DFT results

1. Cr<sub>2</sub>Ir<sub>6</sub>MoZn<sub>3</sub> (Cmmm): HSE06 formation energy -0.09 eV/atom
2. Al<sub>2</sub>GaHf (P4/mmm): HSE06 formation energy -0.40 eV/atom
3. AgCuHgSnTe<sub>4</sub> (I-4): PET-OMAD-S (machine-learned potential) (remark: without LO-TO splitting) maximum zone-center phonon frequency (no LO-TO splitting) 177 cm-1
4. Ag<sub>2</sub>BaP<sub>2</sub>Sr (P-3m1): PBEsol C<sub>44</sub> 34.73 GPa, ν<sub>H</sub> 0.242, speed of sound (longitudinal, polycrystalline) 4.382 km s⁻¹, polycrystalline shear wave velocity 2.555 km s⁻¹, θ<sub>D</sub> from the mean sound velocity 293.6 K
5. BaCa<sub>5</sub>Mg<sub>3</sub>Sr<sub>3</sub> (Cmm2): r2SCAN formation energy -0.01 eV/atom
6. IrPd<sub>3</sub> (Pm-3m): HSE06 N(E) within ~0.2 eV of E<sub>F</sub> 0.840 states/eV per atom, mean carrier speed at the Fermi energy 4.873 10⁵ m/s
7. GaLi<sub>2</sub>Mg<sub>2</sub>O<sub>6</sub>Tl (C2): r2SCAN (remark: without LO-TO splitting) maximum zone-center phonon frequency (no LO-TO splitting) 598 cm-1
8. Br<sub>2</sub>Cl<sub>4</sub>MnRb<sub>2</sub> (I4/mmm): rSCAN largest atomic spin magnetic moment 3.129 μB
9. Sc2HfAg (P4/mmm): HSE06 (remark: doubtful) N(E) within ~0.2 eV of E<sub>F</sub> 0.847 states/eV per atom, mean carrier speed at the Fermi energy 3.177 10⁵ m/s
10. Ag<sub>2</sub>Ge<sub>2</sub>Sr (I4/mmm): PBEsol phonon contribution to the basal-plane electrical resistivity at 300 K 15.38 uOhm cm, ρ<sub>ph</sub>(300 K) along c 8.163 uOhm cm, λ<sub>e</sub>-ph 0.319, mean free path of electrons at 300 K 12.71 nm
11. zinc tantalate (C2): r2SCAN compression modulus 116 GPa
12. AlN<sub>5</sub>Sc<sub>2</sub>Y<sub>2</sub> (R3m): PET-OMat-S (machine-learned potential) lowest optical phonon frequency at Γ (imaginary shown as negative) 97.79 cm-1
13. Nb<sub>2</sub>W<sub>5</sub> (R-3m): r²SCAN+SOC N(E) within ~0.2 eV of E<sub>F</sub> 0.378 states/eV per atom
14. Pb<sub>2</sub>Rb<sub>2</sub>Se<sub>4</sub>Sr (C2/m): LDA (remark: doubtful: it includes the strain energy of another functional's geometry) formation energy -1.03 eV/atom
15. Au6P3Te2Se (Cm): PBEsol compression modulus 77 GPa
16. Al<sub>2</sub>CuIr (Cmme): r2SCAN N(E) within ~0.2 eV of E<sub>F</sub> 0.075 states/eV per atom
17. MoS<sub>4</sub>Ti (R3m), constrained to the ZrMoS<sub>4</sub> lattice: LDA calculated band gap E<sub>g</sub> 0.00 eV
18. MgGa4O7 (C2/c), at 6 GPa: PBEsol (remark: without LO-TO splitting) maximum zone-center phonon frequency (no LO-TO splitting) 802 cm-1
19. K<sub>2</sub>MgS<sub>4</sub>Si (I-42m): r2SCAN (remark: without LO-TO splitting) maximum zone-center phonon frequency (no LO-TO splitting) 513 cm-1
20. BeCs<sub>2</sub>K<sub>2</sub>Sb<sub>2</sub> (R-3m): RS-DDH calculated E<sub>g</sub>^dir 1.922 eV
21. CaMg<sub>4</sub>Sn<sub>2</sub>SrZn<sub>2</sub> (Amm2): HSE06 calculated band gap E<sub>g</sub> 0.00 eV
22. Hg<sub>3</sub>MgTe<sub>5</sub>Zn (R3m): r²SCAN+D3(BJ)-ATM formation energy -0.41 eV/atom
23. AsHSr (P2<sub>1</sub>/m), biaxial ε<sub>∥</sub> = -0.8%, (010) plane: PBEsol lowest optical phonon frequency at Γ (imaginary shown as negative) 60.57 cm-1
24. AgSnSr (P6<sub>3</sub>/mmc): optB86b-vdW (remark: doubtful) N(E) within ~0.2 eV of E<sub>F</sub> 0.724 states/eV per atom